Simulation summary

Within LDA, Sr2MoTiO6 (No. 123) is found to have a density of 5.862 g/cm³, a nearest-neighbor distance averaged over all atoms of 2.087 angstrom, an a-axis lattice constant of 3.876 angstrom, a c-axis length of 7.825 angstrom and an average nearest-neighbor distance at the 6-coordinate Ti site of 1.936 angstrom. α-MnTe (P63/mmc) (-3% uniaxial strain along [0001]) was studied in PW91, where its magnetic moment per atom equals 0.00 μ_B/atom. Ga5Al5C6As2 (P3m1) (+1% biaxial strain in the (0001) plane) was studied in PBEsol (remark: doubtful), where its E(ε) − E(0) equals 2.240 meV per atom. Within PBEsol, AgAsO2 (No. 5) (+0.5% uniaxial strain along [001]) is found to have a V/N of 16.2 Å³ per atom. Within PBE, Bi (No. 129) is found to have a density of 9.953 g/cm³, a nearest-neighbor distance averaged over all atoms of 3.275 angstrom, an a-axis lattice constant of 4.610 angstrom, a c-axis length of 3.281 angstrom and a shortest distance between bismuth and a neighbouring atom of 3.275 angstrom. In experiments on Bi (A7, R-3m), the density is 9.8 g/cm³ (293 K). Within PBE, ordered Hf0.25Zr0.75N (No. 65) (-0.8% biaxial strain in the (010) plane) is found to have an a-axis lattice constant of 6.431 angstrom, a unit cell dimension b of 9.194 angstrom, a c-axis length of 3.212 angstrom, a density of 8.888 g/cm³, a nearest-neighbor distance averaged over all atoms of 2.262 angstrom and a shortest center-to-vertex distance in the Zr coordination polyhedron of 2.273 angstrom. Within HSE06, an atomically thin sheet of InSbSe2Te (on the lattice of BiSbSe2Te) (remark: doubtful) is found to have a CBM depth below vacuum of 4.56 eV. spinel CdCr2S4 was studied in PBEsol, where its a-axis lattice constant equals 10.15 angstrom, its density equals 4.378 g/cm³ and its nearest-neighbor distance averaged over all atoms equals 2.400 angstrom. As measured, it has a = 10.19 Å (spinel) and a density of 4.259 g/cm³ (spinel, theoretical full density). Within PBEsol, Nb7Pt6 (No. 166) is found to have a density of 14.08 g/cm³, a nearest-neighbor distance averaged over all atoms of 2.663 angstrom, an a-axis lattice constant of 5.201 angstrom, a c-axis length of 27.50 angstrom and an average nearest-neighbor distance at the 12-coordinate Pt site of 2.806 angstrom. Au2PdPbO4 (No. 119) was studied in PBEsol, where its density of states within about 0.2 eV of the Fermi energy equals 0.360 states/eV per atom. Within PBEsol, RuCoSi2 (No. 123) is found to have a density of states within about 0.2 eV of the Fermi energy of 0.428 states/eV per atom, an average electron speed at the Fermi level of 4.178 10⁵ m/s, a modulus of rigidity (Hill average) of 90.26 GPa, an E_Hill of 242.3 GPa, a single-crystal elastic constant C11 of 393.6 GPa and a single-crystal elastic constant C12 of 204.6 GPa. A sheet of GaInSe3 was studied in PBE, where its E_vac − E_VBM equals 6.04 eV. TeSe2 (No. 96) was studied in SCAN, where its electron band mass equals 0.24 m0. Within SevenNet-l3i5 (machine-learned potential), Ba2TiWO6 (No. 123) (remark: without LO-TO splitting) is found to have a highest phonon wavenumber at q = 0 (without LO–TO splitting) of 568 cm⁻¹. ordered Ba0.5Sr0.5TiO3 (No. 99) (-1.2% uniaxial strain along [100]) was studied in PBE, where its lowest zone-center optical phonon frequency (negative if imaginary) equals -108.1 cm⁻¹. SnSSe (No. 8) (-1% biaxial strain in the (001) plane) was studied in PBE+D3(BJ), where its calculated minimum direct band gap equals 0.660 eV. Within MACE-MPA-0 (machine-learned potential), CaMg3H8 (Immm) (at 1.5 GPa) is found to have a V/N of 10.9 Å³ per atom. ordered Ge1.5Si1.5N4 (No. 44) (+3% biaxial strain in the (001) plane) was studied in PBE0@PBE, where its calculated minimum direct band gap equals 3.785 eV. Within PBEsol, Cs2Sr2Cl3I3 (P-4m2) is found to have a V/N of 42.8 Å³ per atom. ordered LiTa0.5Nb0.5O3 (No. 225) (at 2.5 GPa) was studied in HSE06@PBE, where its calculated minimum direct band gap equals 3.859 eV. GaTaO4 (No. 36) (+1% biaxial strain in the (010) plane) was studied in GLLB-SC, where its calculated minimum direct band gap equals 4.548 eV. Within PBEsol, LuPtNiSi2 (No. 107) is found to have a V/N of 15.5 Å³ per atom. Within r2SCAN+rVV10, Zr6PtGa2 (No. 189) is found to have a density of states within about 0.2 eV of the Fermi energy of 0.968 states/eV per atom. Within PET-OMAD-S (machine-learned potential), 6H-Ba4Ta2O9 (No. 176) (+2.4% biaxial strain in the (0001) plane) (remark: without LO-TO splitting) is found to have a highest phonon wavenumber at q = 0 (without LO–TO splitting) of 758 cm⁻¹.